Calculated properties

CCSD(T)//PBE0-D3(BJ) run on gas-phase reaction SnH3(NEtMe) → SnH4 + MeN=CHMe (remark: not checked against measurements) finished: activation enthalpy at 298 K (one step) = 253.7 kJ/mol
DFT (r2SCAN) run on amorphous multicomponent oxide with In, Ga and Zn cations in a mole ratio of 4:2:3, O atom (bonded to 3 In; 2.89 Å from the defect) at interstitial H (charge +1; as a hydroxyl; nearest metals Zn at 2.4 Å, In at 2.4 Å, In at 2.7 Å, In at 2.8 Å and In at 3.0 Å) (remark: not checked against measurements; a learned potential made the glass; without the cell's charged background, about 0.2 eV higher per unit of positive charge; with the core hole its sign may differ) finished: initial-state O 1s binding-energy shift (relative to its element's mean in the defect-free film) = -0.30 eV, initial-state O 1s binding-energy shift (relative to the same atom without the defect) = 0.18 eV
DFT (r2SCAN) run on vacant Sc site on the Al–Sc-terminated (100) surface of Al3Sc in the cubic L12 phase, lowest-energy termination, no surface reconstruction (remark: this method missed its lab check on pure metals' adatoms; uses lower magnetic states in which it wasn't relaxed) finished: migration barrier = 2.43 eV, activation energy of diffusion, formation plus migration (stoichiometric crystal at 300 °C) = 2.99 eV
RPBE//rev-vdW-DF2 run on CF3C(O)CC(CF3)O(a) → CC(CF3)O(a) + CF3CO(a) on the ruthenium (0001) surface (remark: not checked against measurements) finished: reaction energy (each species adsorbed separately) = -0.22 eV
RPA+rSE@PBEsol//r2SCAN+rVV10 run on NH3 adsorbed on β-Si3N4(0001) with 6.0 Si-H and 6.0 NH per nm², coverage 0.67 per nm², intact (remark: not checked against measurements) finished: adsorption energy (negative if bound) = -0.33 eV
DFT (r2SCAN) run on wurtzite GaN co-doped with Zn (12.5% of cation sites) and Zr (12.5% of cation sites), fully relaxed, single Ga36Zn6Zr6N48 SQS, single domain (remark: not checked against measurements) finished: elastic constant C11 = 306 GPa, elastic constant C12 = 135 GPa, elastic constant C13 = 111 GPa, elastic constant C33 = 282 GPa, elastic constant C44 = 81 GPa
CCSD(T)//ωB97X-D3(BJ) run on gas-phase dissociative electron attachment e⁻ + Mg(tBu)Cl → MgCl + tBu⁻ (remark: not checked against measurements) finished: thermochemical threshold energy at 0 K = 2.16 eV
optB88-vdW//rev-vdW-DF2 run on C2H2(ads) → 2 CH(ads) on Ir(111) with 15.5 preadsorbed Zn atoms per nm², slab cell with a surface area of 1.03 nm² (remark: not checked against measurements) finished: reaction energy (each species adsorbed separately) = 1.80 eV
PBE0-D3(BJ)//ωB97X-D3(BJ) run on the gas-phase dissociative ionization e⁻ + TeHEt → TeH + C2H5⁺ + 2 e⁻ (remark: not checked against measurements) finished: thermochemical threshold energy at 0 K = 10.27 eV
rev-vdW-DF2 run on H/Si0.5Ge0.5(100)-(2×1) with two H per dimer (one on each atom), band of the Ge-H stretch of GeH bonded to Ge and two Si (one mode per cell) at the reacting site before the step Si-H* + Hf(NMe2)4 → Si-Hf(NMe2)3* + HNMe2, 1.2 nm² per periodic cell (remark: not checked against measurements; one random arrangement of the alloy) finished: infrared intensity (per cell, field normal to the surface) = 33 km/mol
transition-state theory on r2SCAN+rVV10 run on bare TiN(100), reaction [C4H10O3Si]H* + MoCl5 → [C4H10O3Si]MoCl4* + HCl at a full inhibitor layer of butyltrihydroxysilane (bound by Si(nBu)(OH)3 → SiC4H11O3* + ½ H2; 5.6 per nm²), less one molecule per cell,, 1.78 nm² cell, gas at 10 Pa (remark: not checked against measurements; the adsorbed precursor is ionized, so this holds only at about one per cell; with estimated vibrations) finished: log10 of the net rate per site in s⁻¹, ignoring competing reactions (250 °C) = 0.2, log10 of the net rate per site in s⁻¹, ignoring competing reactions (400 °C) = 0.5, log10 of the net rate per site in s⁻¹, ignoring competing reactions (550 °C) = 0.1
LAK ΔSCF on r2SCAN geometries run on amorphous multicomponent oxide with In, Ga and Zn cations in a mole ratio of 3:1:1, Ga atom (with a share of the trapped electrons; neighbours O at 1.87, 1.90 and 1.91 Å; nearest metal In at 2.73 Å; 1.7 Å from the defect) at an O vacancy (charge 0; the missing O was bonded to 2 In, 1 Ga and 1 Zn; nearest metals In at 1.4 Å, Ga at 1.7 Å, Zn at 2.5 Å, In at 2.5 Å and In at 3.7 Å) (remark: not checked against measurements; a learned potential made the glass) finished: core-level Ga 2p binding-energy shift (relative to its element's mean in the defect-free film) = -0.56 eV